First-principles data

Formula	Case	Method	Result
gaseous Cr(CO)3⁺	sextet, cation of: tricarbonylchromium	ωB97X-D3(BJ)	Hirshfeld charge on the Cr atom 0.48 e; Hirshfeld charge on each carbonyl ligand 0.17 e; Hirshfeld spin population on the Cr atom 4.45; Hirshfeld spin population on each carbonyl ligand 0.18
gaseous CrS3	name: chromium trisulfide	ωB97X-D3(BJ)	Hirshfeld charge on the Cr atom 0.38 e; Hirshfeld charge on each S atom -0.13 e
gaseous CrS2⁺	quartet, rearranged, cation of: chromium disulfide	ωB97X-D3(BJ)	Hirshfeld charge on the Cr atom 0.80 e; Hirshfeld charge on each S atom 0.10 e; Hirshfeld spin population on the Cr atom 4.09; Hirshfeld spin population on each S atom -0.55